Calculated properties

thermal-mode ALD of Ti5Si3, step 1 TiCl4, step 2 SiH2I2, on the Ti5Si3(0001) growth surface with both Si and Ti in the terminating layer (doses: 10 Pa for 2 s then 100 Pa for 10 s, with 5 s purges) was studied in a mean-field microkinetic model on RPBE//rev-vdW-DF2 (worse than guessing on published processes) (remark: this model missed its lab check; some by-products' volatility is assumed; no growth of Ti5Si3; that may be false, as this functional puts deposition too far uphill), where its net Si growth per cycle (100 °C) equals 0.00 atoms/nm² and its net Ti growth per cycle (100 °C) equals 0.00 atoms/nm². Substitutional S on the O site next to a Na interstitial in α-quartz silicon dioxide (space group P3221) (most favourable atomic arrangement for each defect charge) was studied in DFT-HSE06 (remark: the supercell may bias an open shell's anisotropy; it may have changed its form; not checked against measurements), where its change in formation energy at -2% biaxial strain in the (001) plane (charge 0) equals 342 meV. Within r2SCAN+rVV10, a surface Ga atom (bonded to 3 N, and to W of the adsorbate; level with the adsorbate-free surface's top heavy atom) beside intact adsorbed W(CO)6 on bare GaN(10-10) (coverage 1.01 per nm²) (remark: at best metastable, as a reacted form is lower) is found to have a shortest bond length Ga-N of 1.90 Å, a longest bond length Ga-N of 1.96 Å and a bond length Ga-W (to the adsorbate) of 2.98 Å. Substitutional F on the O site next to substitutional La on the Zr site in zirconium orthosilicate (space group I41/amd) (charge -1, spin 1/2, about Cs symmetry, nucleus: O with 1 Si at 1.60 Å and 2 Zr at 2.14 to 2.21 Å, 2.14 Å from the atom with the most spin) was studied in r2SCAN on HSE06 geometries (remark: this charge is never the stable one), where its net spin on the atom (in its Voronoi cell) equals 0.038 electrons. the gas-phase dissociative ionization e⁻ + La(NEtMe)2(OH) → La(NEtMe)2⁺ (rearranged) + OH + 2 e⁻ was studied in PBE0-D3(BJ)//ωB97X-D3(BJ) (remark: not checked against measurements), where its thermochemical threshold energy at 0 K equals 9.50 eV. Ge at a substitutional site next to Se at a substitutional site in diamond cubic silicon (space group Fd-3m) (spin state with total moment 1 μB for defect charge +1 and 0 μB for defect charge 0) was studied in DFT-r2SCAN (remark: such values missed their lab check), where its emission width at 0 K (electron capture at charge +1) equals 0.05 eV and its emission width at 0 K (hole capture at charge 0) equals 0.05 eV. Within r2SCAN with HSE06 band edges, Bi on Al's site in rhombohedral LaAlO3 (space group R-3c) (remark: a further charge may be stable) is found to have a highest stable charge of 2 e and a lowest stable charge of 0.00 e. Within DFT-r2SCAN, a Ga atom (bonded to 4 O; 3.05 Å from the defect) at an O vacancy holding one H (charge +1; as H on metal; the missing O was bonded to 1 In and 2 Ga; nearest metals Ga at 1.8 Å, In at 2.3 Å, Zn at 2.8 Å, Zn at 2.8 Å and Zn at 3.1 Å) in amorphous 1:2:1 indium-gallium-zinc oxide (remark: not checked against measurements; a learned potential made the glass; without the cell's charged background, about 0.2 eV higher per unit of positive charge; with the core hole its sign may differ) is found to have an initial-state Ga 1s binding-energy shift (relative to its element's mean in the defect-free film) of -0.12 eV and an initial-state Ga 1s binding-energy shift (relative to the same atom without the defect) of 0.06 eV. Substitutional As on the Ge site next to a H interstitial in tetragonal germania (charge +1, spin 1/2, about C1 symmetry, nucleus: Ge with 6 O at 1.85 to 1.91 Å, 3.41 Å from the atom with the most spin) was studied in DFT-HSE06 (remark: this charge is never the stable one; the isotropic part lacks core polarization), where its principal ⁷³Ge hyperfine value (smallest in size) equals -15.0 MHz, its principal ⁷³Ge hyperfine value (middle in size) equals -15.0 MHz and its principal ⁷³Ge hyperfine value (largest in size) equals -16.1 MHz. A Ga atom (bonded to 5 O at 1.88 to 2.06 Å) in amorphous indium-gallium oxide (1:1 In:Ga) (quenched, defect-free, sample ID 8) was studied in DFT-r2SCAN (remark: such values missed their lab check; a learned potential made the glass; the sign means little, as η is near 1), where its quadrupole coupling C_Q of ⁷¹Ga equals -16.0 MHz and its field-gradient asymmetry η equals 0.91. An ordered monolayer of the phosphonic acid C12H27O3P (R-PO(OH)2 → RPO3H* + H*, R = dodecyl, H* on a surface anion) on clean AlN(10-10) surface (grafting density 4.32 molecules/nm², 2 per simulation cell) was studied in rev-vdW-DF2 (remark: this kind of calculation missed its lab check; protons moved, so the layer isn't quite the equation's product; the molecules pull a cation off the surface, and may etch it), where its monolayer thickness (from the uncoated surface's top atom to the molecules', not counting H) equals 15.0 Å. The etch step (*N)(*O)2SiF + H2O(g) → (*N)(*O)SiF(OH) + *OH (H2O breaking the Si-O back bond) on Si2N2O (amorphous, surface groups per nm²: 1.7 NH2, 3.4 OH, 3.4 NH) (reactive Si (initial bond lengths to F, O, O, N of 1.59, 1.62, 1.62, 1.70 Å), scission of the 1.62 Å bond, 1.18 nm² supercell) was studied in rev-vdW-DF2//r2SCAN+rVV10 (remark: not checked against measurements; one patch of a glass that a learned potential made; one site of one small amorphous model; the surface is metastable, as it has a lower form), where its adsorption energy before reaction (negative if bound) equals -0.80 eV. Within PBEsol + non-self-consistent spin-orbit coupling on rescaled r2SCAN geometries, a free-standing (001) slab, 1.18 nm thick, of ditungsten nitride (space group I41/amd) (18 atomic planes thick, symmetric W-terminated slab cut 0.14 Å above the nearest underlying N layer, at 300 K, I ∥ the better-conducting in-plane <100> axis) (remark: not checked against measurements) is found to have a ballistic conductance per width of 11.3 G₀/nm, a ballistic conductance per cross-sectional area of 0.746 ×10¹⁵ S/m², a ratio to the bulk's ballistic conductance per area of 0.838 and a ratio to the bulk's conductivity (at the same constant relaxation time) of 0.666. missing N atom near the interface of a Si3N4 film on Si(111) (distance to interface 1 = 1.2 Å, in a-Si3N4, Si coordination number 3) was studied in TASK (remark: one site in one model; one charge is only metastable; the same calculation in HSE06 missed its lab check), where its transition level above valence band of Si (0/-1) equals -0.22 eV. An In atom (neighbours O at 2.06, 2.07, 2.16, 2.23 and 2.31 Å; nearest metal Zn at 3.20 Å; 3.67 Å from the defect) at an O vacancy (charge +2; the missing O was bonded to 2 In and 2 Zn; nearest metals Zn at 2.1 Å, Zn at 2.2 Å, In at 2.3 Å, In at 2.8 Å and In at 3.3 Å) in amorphous indium-zinc oxide (1:1 In:Zn) was studied in LAK ΔSCF on r2SCAN geometries (remark: not checked against measurements; a learned potential made the glass; without the cell's charged background, about 0.2 eV higher per unit of positive charge), where its core-level In 3d binding-energy shift (relative to its element's mean in the defect-free film) equals 0.60 eV. the reaction SiCl4* → SiCl3* + Cl* on Si-terminated tetragonal WSi2(112) precovered with 2.4 O per nm² (1.24 nm² cell) was studied in r2SCAN+rVV10//rev-vdW-DF2 (remark: the same calculation in rev-vdW-DF2 missed its lab check on clean surfaces' barriers; the surface itself rearranges; the layer has a lower arrangement that the search missed; counts from the reactant's rearranged layer; the top may be too high, as its layer is in a higher form than the reactant's), where its reverse activation barrier from the separately adsorbed products equals 2.67 eV. surface AlH(CH3)2 splitting into AlH(CH3) and CH3, all adsorbed, on Al/Ni-terminated NiAl(110) precovered with 5.3 CH3 per nm² (surface cell area 0.94 nm²) was studied in harmonic transition-state theory on r2SCAN+rVV10//rev-vdW-DF2 (remark: the same calculation in rev-vdW-DF2 missed its lab check on clean surfaces' barriers), where its log10 of the forward rate constant in s⁻¹ (200 °C) equals 6.5, its log10 of the forward rate constant in s⁻¹ (300 °C) equals 7.5, its log10 of the forward rate constant in s⁻¹ (400 °C) equals 8.3, its log10 of the backward rate constant in s⁻¹ (300 °C, per site at unit coverages) equals 8.7 and its log10 of the reaction probability per collision from the gas (300 °C, if the layer doesn't block it) equals 0.0. the ligand redistribution MoH3Cl2(g) + SiH4(g) → MoH4Cl(g) + SiH3Cl(g) was studied in transition-state theory with Eckart tunneling on CCSD(T)//ωB97X-D3(BJ) (remark: not checked against measurements; a lower saddle may exist; its basis overbinds saddles with such heavy atoms, so the barrier is probably too low), where its log10 of the rate constant in cm³ molecule⁻¹ s⁻¹ (100 °C, high-pressure limit) equals -21.9, its log10 of the rate constant in cm³ molecule⁻¹ s⁻¹ (200 °C, high-pressure limit) equals -20.1, its log10 of the rate constant in cm³ molecule⁻¹ s⁻¹ (300 °C, high-pressure limit) equals -18.8 and its log10 of the rate constant in cm³ molecule⁻¹ s⁻¹ (400 °C, high-pressure limit) equals -17.9. Within r2SCAN+rVV10//rev-vdW-DF2, SiH3N(CH3)2 adsorbed on Si-terminated NbSi2(10-12) precovered with 3.9 CH3O per nm² (1.53 nm² cell) (remark: the same calculation in rev-vdW-DF2 missed its lab check on clean surfaces; an adsorbed state may be short-lived) is found to have an adsorption energy (negative if bound) of -1.14 eV. the reaction Ir(hfac)(CO)2* + H* → Ir(CO)2* + Hhfac* on Ir(211) (Hhfac: hexafluoroacetylacetone (enol), hfac: hexafluoroacetylacetonate) was studied in r2SCAN+rVV10//rev-vdW-DF2 (remark: this method puts whole depositions too far uphill), where its reaction energy (each species adsorbed separately) equals -0.37 eV. one Pd atom replacing one Si atom 1.9 Å under the Si-terminated (011) face of PtSi (c > a > b cell setting) was studied in BEEF-vdW on rescaled rev-vdW-DF2 geometries (remark: the same calculation in rev-vdW-DF2 missed its lab check on pure metals), where its substitution energy (Pd taken from solid Pd, Si returned to solid Si) equals 1.00 eV and its segregation energy (from the like site 5.1 Å deep, negative if this site is favored) equals 0.17 eV. Within CCSD(T)//ωB97X-D3(BJ), gaseous Sc(tBu)Cl2 (name: (tert-butyl)dichloroscandium) (remark: not checked against measurements) is found to have a vertical ionization energy of 8.44 eV, an adiabatic ionization energy (the cation is rearranged) of 7.73 eV, a vertical electron affinity of 0.66 eV, an adiabatic electron affinity of 1.11 eV and an anion vertical detachment energy of 1.52 eV. Within DFT-r2SCAN, a free-standing 1.83 nm thick (100) film of TaP (space group I41md) (11 atomic layers) (remark: not checked against measurements; magnetic here, unlike the bulk, perhaps spuriously) is found to have an excess energy over the bulk crystal (0 K) of 0.313 eV/atom and an excess energy per nominal surface area (0 K) of 2.91 J/m². An O atom (bonded to 4 Cu of the surface) of reacted N2O (split into N2 (on Cu) and O (on Cu)) on clean Cu(100) (surface concentration Γ = 0.99 nm⁻²) was studied in RPBE ΔSCF on r2SCAN+rVV10 geometries (remark: not checked against measurements; other products may be lower), where its core-level O 1s binding-energy shift (relative to O bonded to N in gaseous N2O, after adding the adsorbate-free surface's work function) equals -7.90 eV. Within DFT-r2SCAN, magnesium fluoride (space group P42/mnm) (rutile-type, [001] shear of (010) planes, otherwise stress-free) is found to have a volume change (at 38.5% shear strain) of 1.0 %, a volume change (at 40.2% shear strain) of 1.3 % and a volume change (at 42% shear strain) of 2.0 %. An O atom (bonded to 2 In and 2 Zn at 1.97 to 2.23 Å) in amorphous In-Zn oxide (In:Zn = 1:2) (defect-free, quenched sample 6) was studied in DFT-r2SCAN (remark: such values missed their lab check; a learned potential made the glass), where its quadrupole coupling C_Q of ¹⁷O equals 2.00 MHz and its field-gradient asymmetry η equals 0.79. Zr/1T-HfS2 monolayer with one upper-face S monovacancy (one Zr atom, no substrate) was studied in r2SCAN+rVV10 (remark: this method missed its lab check; may not be converged), where its energy relative to the free atom (at the transition state for passing through) equals -2.48 eV, its energy relative to bulk Zr (at the transition state for passing through) equals 3.48 eV and its energy relative to an adatom on the pristine sheet (at the transition state for passing through) equals 2.30 eV. Within HSE06 ΔSCF on r2SCAN+rVV10 geometries, a surface Cu atom (bonded to H and O; 0.8 Å below the adsorbate-free surface's top heavy atom) beside reacted trisilylamine (split into H8NSi3 (on Cu and O) and H (on Cu)) on clean Cu2O(111) (surface concentration Γ = 0.81 nm⁻²) (remark: its lab check passed, but had no case like this; another termination may be more stable; the surface is metastable, as it has a lower form; other products may be lower; less sure for a transition metal in a compound) is found to have a core-level Cu 2p3/2 binding-energy shift (relative to the substrate's own line) of 0.21 eV. Within RPBE at r2SCAN's lattice, substitutional C on the As site next to a Ga antisite on the As site in ZB gallium(III) arsenide (Cs geometry, charge q = +1) (remark: the structure may be metastable in r2SCAN; the ground state's spin is unsure) is found to have a mean distance from C to 4 Ga neighbours (for the defect's C, 64-site cell, one k-point) of 2.031 Å. Within DFT-r2SCAN, B on P's site in Ga3AlP4 (space group P-43m) (an ordered alloy) (remark: the spin is unsure) is found to have a unpaired electrons (charge 0) of 2, a unpaired electrons (charge -1) of 1, a unpaired electrons (charge -2) of 0.0, a local moment on the B atom (charge 0, in its PAW sphere) of 0.40 μB and a local moment on the B atom (charge -1, in its PAW sphere) of 0.21 μB. Within r2SCAN on HSE06 geometries, a Si antisite on the C site next to substitutional Ti on the Si site in 4H-silicon carbide (4H polytype, charge +1, spin 1/2, on the quasi-cubic site of C and the quasi-cubic site of Si, about C3v symmetry, nucleus: Ti with 4 C at 1.97 to 2.16 Å and 4 Si at 2.49 to 2.57 Å, part of the defect, 2.49 Å from the atom with the most spin) (remark: transition-metal guests' couplings missed their lab check; the orbital term is left out, and may be large; in a test radical the isotropic part was over 25% off the all-electron value) is found to have an axial ⁴⁷Ti hyperfine coupling b (A∥ = a + 2b) of -6.04 MHz. splitting of Pt(CH2)(CH3)(CO)2* into co-products Pt(CH3)(CO)2* and CH2* on the (111) face of platinum was studied in harmonic transition-state theory on RPBE//rev-vdW-DF2 (remark: a ligand is bound by another atom than usual; the barrier may be far too high, as the path may not begin at the reactant's lowest pose), where its log10 of the backward rate constant in s⁻¹ (300 °C, per site at unit coverages) equals 8.5.